{"compound": "cubic Ir", "space_group": "No. 225", "system": "substitutional Sn on the Ir site at the maximum of the generalized stacking fault energy (GSFE) curve for 1/6[11-2] slip on the (111) plane", "method": "r²SCAN", "Bader charge of Sn (on the site nearest the fault plane) [e]": 1.15, "distance from Sn to its nearest atom (on the site nearest the fault plane) [Å]": 2.71, "Bader charge of Sn (far from the fault) [e]": 1.19, "distance from Sn to its nearest atom (far from the fault) [Å]": 2.753, "relaxation volume (far from the fault) [Å³]": 4.8}
{"compound": "cassiterite (SnO2)", "system": "defect pair of a Sn vacancy and a H interstitial (V(Sn)–H(i)), charge -3, atom: Sn with 6 O at 1.95 to 2.16 Å, 3.1 Å from the defect", "method": "r²SCAN", "Bader charge of Sn (ground state) [e]": 2.56, "change in the Bader charge of Sn (from the perfect crystal) [e]": -0.02}
{"compound": "an extra Sn atom in amorphous Cu50Ta50", "system": "relaxed from the largest voids, mean over sites", "method": "r²SCAN", "remark": "a learned potential made the glass", "Bader charge of Sn (at rest) [e]": -0.31, "Bader volume of Sn (at rest) [Å³]": 19.4, "magnetic moment of Sn (at rest) [μB]": 0.0, "distance from Sn to its nearest atom (at rest) [Å]": 2.59}
{"compound": "additional tin atom in the amorphous Al2O3 matrix", "system": "charge +1, mean over cells' lowest sites", "method": "r²SCAN", "remark": "a learned potential made the glass", "Bader charge of Sn [e]": 0.78, "net spin moment [μB]": 1}
{"compound": "hexagonal aluminum nitride (AlN)", "space_group": "No. 186", "system": "substitutional Sn solute on the N site at the (0001) deformation fault (I2), charge -1", "method": "r²SCAN", "Bader charge of Sn (on the site nearest the fault plane) [e]": -2.62, "distance from Sn to its nearest atom (on the site nearest the fault plane) [Å]": 2.321, "Bader charge of Sn (far from the fault) [e]": -2.70, "distance from Sn to its nearest atom (far from the fault) [Å]": 2.324}
{"compound": "one Sn atom on suspended single-layer 1T-PtSe2 with a closest-spaced pair of V_Se, one per face", "system": "where it lands", "method": "r2SCAN+rVV10", "Bader charge of Sn [e]": 0.73, "Hirshfeld moment of Sn [μB]": 0.00, "net spin moment [μB]": 0, "shortest Sn-Pt distance [Å]": 2.67}